| formula | space group | case | functional | result |
|---|---|---|---|---|
| ordered Ge$_{0.5}$Si$_{0.5}$F$_{3}$ | C2/c | - | r²SCAN+rVV10 | theoretical bandgap energy 6.0 eV |
| TiRuO4 | Cmmm | - | r2SCAN | maximum atomic magnetic moment μ$_{max}$ 1.05 μB; magnetization 0.00 T; energy of the lowest non-ferromagnetic order relative to the ferromagnetic state -84 meV per magnetic atom |
| AlAsO4 | Cmmm | wavelength: 589 | HSE06 with independent particles, at 589 nm | HSE06 refractive index at 589 nm (for photon energies below the direct gap) 1.87; HSE06 birefringence at 589 nm (if below the direct band gap) 0.092 |
| NaRhGeO$_{4}$ | Pmmn | - | r2SCAN | formation enthalpy -1.6 eV atom⁻¹ |
| MoB$_{2}$S$_{4}$ | P$\bar{3}$m1 | temperature: 300 | r²SCAN+rVV10 | direction-averaged phonon thermal conductivity of the isotopically pure crystal at 300 K from the Boltzmann transport equation with r2SCAN 103.27 W/mK; Γ$_{4ph}$/Γ$_{total}$ of heat-carrying phonons at 300 K (r2SCAN, BTE) 2.0 %; phonon MFP at 50% of cumulative κ$_{L}$ at 300 K from the Boltzmann transport equation with r2SCAN 173.4 nm |
| ScGe | Pnma | spin-orbit: if heavy | linear response in r²SCAN | electron-phonon coupling constant λ 0.24 |
| chalcopyrite BeSnAs$_{2}$ | - | - | derived from AMSET without the carriers' screening of phonons (r²SCAN's bands fitted to HSE06's, with spin-orbit coupling), and from the phonons' Boltzmann equation (r²SCAN) | dimensionless figure of merit at 600 K, optimized over hole concentration, with the phonon thermal conductivity scaled from 300 K 0.15 |
| normal spinel Mg$_{2}$TiO$_{4}$ | - | temperature: 300 | r²SCAN+U | phonon thermal conductivity κ$_{ph}$ in the direction where it is highest, from the Boltzmann equation with r2SCAN+U at 300 K 28.50 W/mK; average κ$_{L}$ at 300 K without isotope scattering (r2SCAN+U, phonon BTE) 29.18 W/mK; r2SCAN+U BTE 4ph share of heat-carrying phonon scattering at T = 300 K 3.7 %; Λ$_{50}$ (r2SCAN+U phonon BTE, 300 K) 66.9 nm; lattice thermal conductivity along the a axis at 300 K from the Boltzmann transport equation with r2SCAN+U 28.50 W/mK; b-axis lattice thermal conductivity κ$_{l}$ at T = 300 K from Boltzmann transport theory at the r²SCAN+U level 28.50 W/mK |